(110)-oriented half-Heusler YbNiBi surface
functional: r2SCAN+rVV10
surface formation energy: 1.21 J/m^2

Bi6NpO12 (space group No. 148)
functional: DFT (r2SCAN)
particle elongation (Gibbs–Wulff construction): 2.25
particle flatness (Wulff model): 1
proportion of the equilibrium particle surface occupied by the dominant facet type: 76 %
weighted surface energy γ̄ (Wulff shape): 0.34 J/m^2
ΔE_f (5 nm particle): -1.643 eV per atom
sphericity of the Wulff shape: 0.836

Ba3Hf2O7 (space group No. 139), neutral vacancy on the oxygen sublattice
functional: DFT (r2SCAN)
change in net magnetic moment per vacancy: 0.00 μB

Hf7SiO16 (space group No. 1), substitutional manganese impurity at the silicon site
functional: r2SCAN, against HSE06's band edges
defect donor level below the conduction band edge: 5.34 eV
acceptor level position above E_v: 2.63 eV
deepest defect transition level, from the nearer of the VBM and CBM: 2.84 eV

Zn16Si7CO32 (space group No. 8)
functional: r2SCANh
formation energy from the elements: -2.18 eV per atom

(001)-oriented ZrOsSi surface (space group No. 62)
functional: DFT (r2SCAN)
surface formation energy: 2.65 J/m^2

silver indium tungstate (space group No. 13), neutral vacancy on the oxygen sublattice
functional: DFT (r2SCAN)
change in net magnetic moment per vacancy: 0.00 μB

Mn2V3O8 (space group No. 12), neutral vacancy on the oxygen sublattice, O-rich
functional: r2SCAN+U
formation energy E_f: 4.10 eV

GdHfN2 (space group No. 166), neutral vacancy on the nitrogen sublattice, N-rich
functional: DFT (r2SCAN)
formation energy E_f: 4.35 eV

Ba5BiIr4O18 (space group No. 1)
functional: DFT-PBEsol
formation energy from the elements: -1.64 eV per atom

lutetium scandate (space group No. 73)
functional: r2SCAN+rVV10
bulk modulus B: 174 GPa

schiavinatoite (NbBO4)
functional: DFT (r2SCAN)
formation energy from the elements: -2.80 eV per atom

β-magnesium molybdate, interstitial oxygen
functional: r2SCAN, against HSE06's band edges
defect donor level below the conduction band edge: 3.69 eV
acceptor level position above E_v: 3.10 eV
deepest defect transition level, from the nearer of the VBM and CBM: 2.10 eV

TlCa8Cr7F40 (space group No. 2)
functional: r2SCAN+U
V/N: 14.4 Å³ per atom

Dy3GaO6 (space group Cmc21)
functional: hybrid DFT (HSE06)
remark: 4f levels left out
computed minimum direct band gap: 5.50 eV

Pd6Pt3Ga (space group P21/m)
functional: RPBE
energy of hydrogen adsorption with the revised Perdew–Burke–Ernzerhof (RPBE) functional: -0.46 eV
energy of sulfur adsorption with the revised Perdew–Burke–Ernzerhof (RPBE) functional: -1.591 eV
ΔE_H* − ΔE_S* (RPBE): 1.13 eV